Calculated properties

rev-vdW-DF2 run on OBO adsorbate on Ir(211) finished: shortest bond from adsorbate O to surface Ir = 2.09 Å, shortest bond from adsorbate B to surface Ir = 2.39 Å, O-B bond length within the adsorbate = 1.30 Å